Computed values

According to rev-vdW-DF2, the band of the Si-O stretch of OH bonded to Hf and Si (mixed with the Hf-O stretch of O bonded to Hf and La; one mode per cell) at the reacting site after the step La-O-H* + HfCl4 → La-O-HfCl3* + HCl (earlier: LaCp3 binds at O-H and loses Cp as CpH, then H2O replaces the grafted group's Cp with OH, releasing CpH (twice)) on α-cristobalite SiO2(101) with 4.9 single silanols per nm² (1.6 nm² cell) (remark: the product may have lower forms) has a d_avg of the bonds involved in the stretching mode of 1.689 Å.

According to r2SCAN+rVV10, the band of the Si-N stretch of NH2 bonded to Hf and Si (3 modes per cell) at the reacting site before the step N-H* + N-Hf(NH2)3* → (N)2Hf(NH2)2* + NH3 (earlier: HfCl4 binds at N-H and loses Cl as HCl, then NH3 replaces the grafted group's Cl with NH2, releasing HCl (three times)) on β-Si3N4(0001) with 6.0 NH2 and 6.0 NH per nm² (1.5 nm² cell) has a d_avg of the bonds involved in the stretching mode of 1.766 Å, a Cartesian spring constant between the bonded atoms along the internuclear axis of 15.7 eV/Å² and a portion of the band attributable to the stated motion of 48 %.

According to rev-vdW-DF2, the band of the antisymmetric La-O stretch of O bonded to Hf and three La (one mode per cell) at the reacting site after the step HfCl4 → HfCl3* + Cl* on adsorbate-free hexagonal La2O3(0001) (1.2 nm² cell) (remark: other bonds also changed, which the equation doesn't show; the product may have lower forms) has a d_avg of the bonds involved in the stretching mode of 2.451 Å.

According to r2SCAN+rVV10, the band of the antisymmetric Ru-O stretch of O bonded to Ir and Ru (one mode per cell) at the reacting site after the step RuO4 → RuO3* + O* on pristine Ir(111) slab (1.0 nm² cell) (remark: the product may have lower forms) has a d_avg of the bonds involved in the stretching mode of 1.812 Å and a Cartesian spring constant between the bonded atoms along the internuclear axis of 20.9 eV/Å².

According to r2SCAN+rVV10, the band of the Mo-C stretch of C bonded to three Mo and O (one mode per cell) at the reacting site after the step Ru(dmbd)(CO)3 → Ru(dmbd)(CO)2* + CO* (dmbd = 2,3-dimethylbutadiene) on bare Mo(110) (1.1 nm² cell) (remark: the product may have lower forms) has a d_avg of the bonds involved in the stretching mode of 2.165 Å, a Cartesian spring constant between the bonded atoms along the internuclear axis of 7.6 eV/Å² and a portion of the band attributable to the stated motion of 60 %.

At the r2SCAN+rVV10 level, the band of the Al-Cl stretch of Cl bonded to Al (one mode per cell) at the reacting site after the step O-AlCl2* + H2O → O-AlCl(OH)* + HCl (earlier: AlCl3 monomer binds at O-H and loses Cl as HCl) on amorphous InGaZnO4 with 6.9 OH/nm² (1.2 nm² cell) (remark: one small patch, and a learned potential made the glass; the product may have lower forms) shows a d_avg of the bonds involved in the stretching mode of 2.109 Å.

At the rev-vdW-DF2 level, the band of the Ga-Cl stretch of Cl bonded to Ga (one mode per cell) at the reacting site after the step MoO2Cl2 → MoO2Cl* + Cl* on clean GaAs(110) (1.4 nm² cell) (remark: the product may have lower forms) shows a d_avg of the bonds involved in the stretching mode of 2.208 Å.

At the DFT-PBEsol level, the band of the symmetric C-H stretch of CH3 bonded to Si (3 modes per cell) at the reacting site before the step O-SiMe3* + AlMe3 → O-AlMe2* + SiMe4 (earlier: SiMe3(NMe2) binds at O-H and loses NMe2 as HNMe2) on hydroxylated α-Al2O3(0001), with 15.3 bridging OH per nm² (1.4 nm² cell) shows a d_avg of the bonds involved in the stretching mode of 1.105 Å.

According to DFT-PBEsol, the band of the Si-C stretch of CH3 bonded to Si (one mode per cell) at the reacting site after the step SiH3CH3(g) → SiH2CH3* + H* (at the two atoms of one dimer (bare Si and bare Ge)) on bare silicon (001) surface with a 2×1 reconstruction (2.4 nm² cell) (remark: the product may have lower forms) has a d_avg of the bonds involved in the stretching mode of 1.872 Å.

According to r2SCAN+rVV10, the band of the C-C stretch of CH3 bonded to C (mixed with the rock of CH3 bonded to C; the lower in wavenumber of 2 such; one mode per cell) at the reacting site after the step OH* + EtSH → SEt* + H2O on hydroxylated monoclinic HfO2(-111), with 2.3 terminal OH and 2.3 bridging OH per nm² (1.3 nm² cell) (remark: the product may have lower forms) has a d_avg of the bonds involved in the stretching mode of 1.519 Å, a Cartesian spring constant between the bonded atoms along the internuclear axis of 18.8 eV/Å² and a portion of the band attributable to the stated motion of 42 %.

At the rev-vdW-DF2 level, the band of the S-H stretch of weakly hydrogen-bonded SH2 bonded to Zn (the higher in wavenumber of 2 such; one mode per cell) at the reacting site before the step S-H* + MoO2Cl2 → S-MoO2Cl* + HCl on H2S/zb-ZnS(110) (one molecule per top-layer Zn, 1/3 dissociated into SH and H) (1.2 nm² cell) shows a d_avg of the bonds involved in the stretching mode of 1.380 Å.

According to HSE06-D3(BJ), the band of the Al-O stretch of OH bonded to Al (2 modes per cell) at the reacting site after the step O-H* + HfCl4 → O-HfCl3* + HCl on OH/H-terminated AlN(10-10) (one OH on each surface Al, one H on each surface N) (0.9 nm² cell) (remark: the product may have lower forms) has a d_avg of the bonds involved in the stretching mode of 1.719 Å.

According to DFT-PBEsol, the band of the Ru-O stretch of O bonded to Mo and Ru (one mode per cell) at the reacting site after the step MoO2Cl* → MoO2* + Cl* (earlier: MoO2Cl2 dissociates at its bond to Cl) on pristine Ru(0001) slab (1.0 nm² cell) (remark: the product may have lower forms) has a d_avg of the bonds involved in the stretching mode of 2.049 Å.